First-principles data

DFT-LDA predicts that tetragonal Al2O2Se [I4/mmm] has an enthalpy of formation of -2.06 eV per atom.
PET-OMat-S (machine-learned potential) gives FeCo2Pd [P-6m2] an enthalpy of formation of 0.09 eV per atom.
PBEsol+D3 predicts that orthorhombic LaZn2Si2 [Imm2] (remark: doubtful: it includes the strain energy of another functional's geometry) has an enthalpy of formation of -0.41 eV per atom.
Experiment gives SiC (phase not stated) a formation enthalpy of -65.3 kJ/mol, or -0.338 eV/atom (298 K). r2SCAN+D3(BJ) predicts that rock-salt silicon carbide [Fm-3m] (remark: doubtful: it includes the strain energy of another functional's geometry) has an enthalpy of formation of 0.42 eV per atom.